crystal & space group & functional & formation energy [eV per atom] \\
\hline
monoclinic ordered Sn₀.₃Ge₀.₄Si₀.₃ & Cm & GGA-PBEsol & 0.08 \\